First-principles data

Formula; Symmetry; Theory; Remark; Mixing energy relative to MgSc3Ru2 and MgZr3Ru2 in the P4/mmm structure [meV/atom]
MgRu2ScZr2; I4mm, tetragonal; r²SCAN+rVV10; doubtful: it includes the strain energy of another functional's geometry; -7.351